DFT results

1. CsGaTe₂ in Ama2, +1.5% [100]/[001] shear strain: GGA-PBEsol hole effective mass mh* harmonically averaged over directions 0.573 m₀, total energy per atom referenced to zero strain -0.012 meV atom⁻¹, τ_shear -0.006 GPa
2. C₇H₃ClN₂O₂ in P1̄: rVV10 (remark: doubtful) hole effective mass mh* harmonically averaged over directions 3.907 m₀